According to RPBE, the exchange of a host Os atom with a neighboring Os vacancy in Os2Al3 in I4/mmm (migration path of 3.11 Å, initial-to-final site vector (0, -1, 0) in crystal coordinates) (remark: not checked against measurements) has a migration energy E_m of 3.19 eV.
According to r²SCAN, an O atom (bonded to 1 In, 1 Ga and 2 Zn; 2.91 Å from the defect) at an O vacancy holding one H (charge +1; as H on metal; the missing O was bonded to 1 In, 1 Ga and 2 Zn; nearest metals Zn at 1.8 Å, In at 2.2 Å, Zn at 2.3 Å, Zn at 3.0 Å and Ga at 3.1 Å) in a-InGaZnO4 (cooling rate 3 K/ps) (remark: such values missed their lab check; a learned potential made the glass) has a ¹⁷O C_Q of -1.39 MHz and an EFG asymmetry parameter η of 0.81.